| crystal | symmetry | theory | result |
|---|---|---|---|
| Co4Ir5 | Immm | r2SCAN | partial DOS of Co 3d states at EF per eV and Co atom 1.16; partial DOS of Ir 5d states at EF per eV and Ir atom 0.81 |
| CuNi | Cm | r2SCAN | bare plasma frequency ωpl 3.87 eV; Fermi-surface rms average of vF 2.80 ×10⁵ m/s; ρλ 10.5 ×10⁻¹⁶ Ω m²; smallest principal plasma frequency 2.97 eV; maximum plasma frequency 4.82 eV; resistivity × MFP along the best axis 6.93 ×10⁻¹⁶ Ω m² |